DFT results

Q: What does r²SCAN give for BaLa2Te5O14 in C2/c?
A: The n(Te 5s) per atom summed over filled states is 1.3, the centre of gravity of the occupied Te 5s states with respect to the top of the valence band is -8.07 eV, the n(Te 5p) per atom summed over filled states is 2.0, the centre of gravity of the occupied Te 5p states with respect to the top of the valence band is -4.09 eV, the n(O 2p) per atom summed over filled states is 5.0 and the centre of gravity of the occupied O 2p states with respect to the top of the valence band is -2.38 eV.

Task: estimate the r²SCAN result for Al3MnTa2 in R-3m.
Answer: n(Ta 5d) per atom summed over filled states 4.1, occupied Ta 5d band center relative to the Fermi level -1.99 eV, n(Mn 3d) per atom summed over filled states 5.8, occupied Mn 3d band center relative to the Fermi level -2.45 eV, n(Al 3p) per atom summed over filled states 2.4 and occupied Al 3p band center relative to the Fermi level -3.85 eV

Q: What does r²SCAN give for Al3CuScY2Ge2 in Amm2?
A: The n(Y 4d) per atom summed over filled states is 2.3, the occupied Y 4d band center relative to the Fermi level is -2.61 eV, the n(Sc 3d) per atom summed over filled states is 1.9, the occupied Sc 3d band center relative to the Fermi level is -2.05 eV, the n(Cu 3d) per atom summed over filled states is 9.7 and the occupied Cu 3d band center relative to the Fermi level is -3.98 eV.

Q: What does r²SCAN give for GaIn2Mg8 in Immm?
A: The n(Ga 4p) per atom summed over filled states is 3.9 and the occupied Ga 4p band center relative to the Fermi level is -2.53 eV.

Task: estimate the r²SCAN result for PbCd2Cs4Ge in Amm2.
Answer: n(Cs 5p) per atom summed over filled states 6.0, centre of gravity of the occupied Cs 5p states with respect to the top of the valence band -10.35 eV, n(Cd 4d) per atom summed over filled states 10, centre of gravity of the occupied Cd 4d states with respect to the top of the valence band -8.87 eV, n(Pb 6s) per atom summed over filled states 1.8 and centre of gravity of the occupied Pb 6s states with respect to the top of the valence band -7.89 eV

Task: estimate the r2SCAN+U result for Rb2Co[B6O7(OH)6]2·4H2O in P-1.
Answer: n(B 2p) per atom summed over filled states 1.1, centre of gravity of the occupied B 2p states with respect to the top of the valence band -5.90 eV, n(O 2p) per atom summed over filled states 5.0 and centre of gravity of the occupied O 2p states with respect to the top of the valence band -4.01 eV

Q: What does r²SCAN give for Ca2ScNbO6 in P21/c?
A: The n(Sc 3d) per atom summed over filled states is 1.2, the centre of gravity of the occupied Sc 3d states with respect to the top of the valence band is -2.20 eV, the n(Nb 4d) per atom summed over filled states is 2.5, the centre of gravity of the occupied Nb 4d states with respect to the top of the valence band is -3.23 eV, the n(O 2p) per atom summed over filled states is 5.1 and the centre of gravity of the occupied O 2p states with respect to the top of the valence band is -1.60 eV.

Q: What does r2SCAN+U give for MnCuLa2Sr2O8 in C2/m?
A: The n(Mn 3d) per atom summed over filled states is 4.8, the centre of gravity of the occupied Mn 3d states with respect to the top of the valence band is -4.75 eV, the n(O 2p) per atom summed over filled states is 5.0 and the centre of gravity of the occupied O 2p states with respect to the top of the valence band is -2.68 eV.

Q: What does r2SCAN+rVV10 give for PaIBr in C2/m?
A: The n(Pa 6d) per atom summed over filled states is 2.9, the n(Pa 5f) per atom summed over filled states is 1.7, the centre of gravity of the occupied Pa 5f states with respect to the top of the valence band is -0.89 eV, the n(I 5p) per atom summed over filled states is 5.0, the centre of gravity of the occupied I 5p states with respect to the top of the valence band is -3.92 eV and the n(Br 4p) per atom summed over filled states is 5.1.

Task: estimate the r2SCAN+U result for Pu3InBa4O12 in P-1.
Answer: n(Ba 5p) per atom summed over filled states 5.9, centre of gravity of the occupied Ba 5p states with respect to the top of the valence band -11.94 eV, n(In 5s) per atom summed over filled states 0.6, centre of gravity of the occupied In 5s states with respect to the top of the valence band -5.44 eV, n(In 5p) per atom summed over filled states 0.8 and centre of gravity of the occupied In 5p states with respect to the top of the valence band -3.61 eV

Q: What does r²SCAN give for InLa5Ge2 in I4/mcm?
A: The n(In 5p) per atom summed over filled states is 2.5, the occupied In 5p band center relative to the Fermi level is -0.96 eV, the n(Ge 4s) per atom summed over filled states is 1.4, the occupied Ge 4s band center relative to the Fermi level is -7.91 eV, the n(Ge 4p) per atom summed over filled states is 2.9 and the occupied Ge 4p band center relative to the Fermi level is -1.78 eV.

Q: What does r²SCAN give for Ga3Pt4Y2Si in P-4m2?
A: The n(Y 4d) per atom summed over filled states is 2.0, the occupied Y 4d band center relative to the Fermi level is -2.80 eV, the n(Pt 5d) per atom summed over filled states is 8.9, the occupied Pt 5d band center relative to the Fermi level is -4.04 eV, the n(Ga 4s) per atom summed over filled states is 1.2 and the occupied Ga 4s band center relative to the Fermi level is -7.31 eV.

Q: What does r²SCAN give for Nb5Ta2Ti4 in P-1?
A: The n(Ti 3d) per atom summed over filled states is 2.8, the occupied Ti 3d band center relative to the Fermi level is -1.21 eV, the n(Ta 5d) per atom summed over filled states is 4.1, the occupied Ta 5d band center relative to the Fermi level is -1.67 eV, the n(Nb 4d) per atom summed over filled states is 4.4 and the occupied Nb 4d band center relative to the Fermi level is -1.62 eV.

Q: What does r²SCAN give for Ni3SnTe5 in P2/m?
A: The n(Te 5s) per atom summed over filled states is 1.9, the occupied Te 5s band center relative to the Fermi level is -12.00 eV, the n(Te 5p) per atom summed over filled states is 4.2 and the occupied Te 5p band center relative to the Fermi level is -3.87 eV.

Task: estimate the r²SCAN result for BaNaB5O9 in P21/c.
Answer: n(Ba 5p) per atom summed over filled states 5.9, centre of gravity of the occupied Ba 5p states with respect to the top of the valence band -9.98 eV, n(B 2p) per atom summed over filled states 1.1, centre of gravity of the occupied B 2p states with respect to the top of the valence band -4.98 eV, n(O 2p) per atom summed over filled states 5.0 and centre of gravity of the occupied O 2p states with respect to the top of the valence band -2.89 eV

Task: estimate the r²SCAN result for Sr2Zn4SnGe3 in P-4m2.
Answer: n(Zn 3d) per atom summed over filled states 10, occupied Zn 3d band center relative to the Fermi level -7.88 eV, n(Sn 5s) per atom summed over filled states 1.7, occupied Sn 5s band center relative to the Fermi level -7.59 eV, n(Sn 5p) per atom summed over filled states 3.4 and occupied Sn 5p band center relative to the Fermi level -3.29 eV

Task: estimate the r²SCAN result for BiEuO2F in P21/m.
Answer: n(Bi 6p) per atom summed over filled states 1.6, occupied Bi 6p band center relative to the Fermi level -5.39 eV, n(O 2p) per atom summed over filled states 4.8, occupied O 2p band center relative to the Fermi level -4.77 eV, n(F 2p) per atom summed over filled states 5.6 and occupied F 2p band center relative to the Fermi level -6.47 eV

Task: estimate the r²SCAN result for OsGdRa2O6 in Fm-3m.
Answer: n(Gd 5d) per atom summed over filled states 1.4, centre of gravity of the occupied Gd 5d states with respect to the top of the valence band -4.05 eV, n(Gd 4f) per atom summed over filled states 7.1, centre of gravity of the occupied Gd 4f states with respect to the top of the valence band -3.54 eV, n(Os 5d) per atom summed over filled states 5.3 and centre of gravity of the occupied Os 5d states with respect to the top of the valence band -4.38 eV

Q: What does r2SCAN+U give for PbMn3B4O12 in R32?
A: The n(Pb 6s) per atom summed over filled states is 1.9, the occupied Pb 6s band center relative to the Fermi level is -5.73 eV, the n(Pb 6p) per atom summed over filled states is 0.8, the occupied Pb 6p band center relative to the Fermi level is -4.83 eV, the n(Mn 3d) per atom summed over filled states is 4.8 and the occupied Mn 3d band center relative to the Fermi level is -4.60 eV.

Task: estimate the r2SCAN+rVV10 result for Bi2SrBa2 in Ibam.
Answer: n(Ba 5p) per atom summed over filled states 6.0, centre of gravity of the occupied Ba 5p states with respect to the top of the valence band -13.95 eV, n(Bi 6s) per atom summed over filled states 1.8, centre of gravity of the occupied Bi 6s states with respect to the top of the valence band -9.74 eV, n(Bi 6p) per atom summed over filled states 4.9 and centre of gravity of the occupied Bi 6p states with respect to the top of the valence band -1.19 eV

Task: estimate the r²SCAN result for AgY4Se2S in P2/m.
Answer: n(S 3p) per atom summed over filled states 4.7 and occupied S 3p band center relative to the Fermi level -5.13 eV

Task: estimate the r²SCAN result for Ag2CO3 in P31c.
Answer: n(Ag 4d) per atom summed over filled states 9.9, centre of gravity of the occupied Ag 4d states with respect to the top of the valence band -2.66 eV, n(C 2p) per atom summed over filled states 1.4, centre of gravity of the occupied C 2p states with respect to the top of the valence band -7.41 eV, n(O 2p) per atom summed over filled states 4.8 and centre of gravity of the occupied O 2p states with respect to the top of the valence band -4.74 eV

Task: estimate the r²SCAN result for InPdNi2Sc4 in R-3m.
Answer: n(Sc 3d) per atom summed over filled states 1.8, occupied Sc 3d band center relative to the Fermi level -2.03 eV, n(Ni 3d) per atom summed over filled states 8.9, occupied Ni 3d band center relative to the Fermi level -1.76 eV, n(Pd 4d) per atom summed over filled states 9.3 and occupied Pd 4d band center relative to the Fermi level -3.92 eV

Q: What does r²SCAN give for Sr10InRu4O20 in I4/m?
A: The n(O 2p) per atom summed over filled states is 5.1 and the occupied O 2p band center relative to the Fermi level is -3.72 eV.

Task: estimate the r2SCAN+U result for NiMn2V3(PO4)6 in R3.
Answer: n(P 3p) per atom summed over filled states 1.0, centre of gravity of the occupied P 3p states with respect to the top of the valence band -6.02 eV, n(O 2p) per atom summed over filled states 5.0 and centre of gravity of the occupied O 2p states with respect to the top of the valence band -3.85 eV

Task: estimate the r2SCAN+rVV10 result for CaLaTe2 in P4/mmm.
Answer: n(La 5d) per atom summed over filled states 2.3, n(La 4f) per atom summed over filled states 0.2, occupied La 4f band center relative to the Fermi level -2.37 eV, n(Te 5s) per atom summed over filled states 1.7, occupied Te 5s band center relative to the Fermi level -12.30 eV and n(Te 5p) per atom summed over filled states 4.8

Q: What does r2SCAN+rVV10 give for GeSiTe3 in P-31m?
A: The n(Te 5p) per atom summed over filled states is 4.1 and the occupied Te 5p band center relative to the Fermi level is -2.57 eV.

Q: What does r²SCAN give for Cu5Bi2B4O14 in P-1?
A: The n(B 2p) per atom summed over filled states is 1.1, the centre of gravity of the occupied B 2p states with respect to the top of the valence band is -5.78 eV, the n(O 2p) per atom summed over filled states is 5.0 and the centre of gravity of the occupied O 2p states with respect to the top of the valence band is -4.05 eV.

Task: estimate the r²SCAN result for AlY2B2 in Cmmm.
Answer: n(Y 4d) per atom summed over filled states 2.1, occupied Y 4d band center relative to the Fermi level -2.29 eV, n(Al 3p) per atom summed over filled states 2.1, occupied Al 3p band center relative to the Fermi level -2.04 eV, n(B 2p) per atom summed over filled states 2.5 and occupied B 2p band center relative to the Fermi level -3.01 eV

Q: What does r²SCAN give for Ag8Se in I4/mmm?
A: The n(Ag 4d) per atom summed over filled states is 9.9, the occupied Ag 4d band center relative to the Fermi level is -4.63 eV, the n(Se 4p) per atom summed over filled states is 4.8 and the occupied Se 4p band center relative to the Fermi level is -3.60 eV.

Task: estimate the r²SCAN result for Sn6LaSr in P4/mmm.
Answer: n(La 5d) per atom summed over filled states 2.4, occupied La 5d band center relative to the Fermi level -2.90 eV, n(La 4f) per atom summed over filled states 0.2, occupied La 4f band center relative to the Fermi level -1.30 eV, n(Sn 5s) per atom summed over filled states 1.6 and occupied Sn 5s band center relative to the Fermi level -7.02 eV

Q: What does r²SCAN give for GaLaSi2 in P-3m1?
A: The n(La 5d) per atom summed over filled states is 2.2, the occupied La 5d band center relative to the Fermi level is -2.59 eV, the n(La 4f) per atom summed over filled states is 0.2, the occupied La 4f band center relative to the Fermi level is -1.59 eV, the n(Ga 4s) per atom summed over filled states is 1.0 and the occupied Ga 4s band center relative to the Fermi level is -7.35 eV.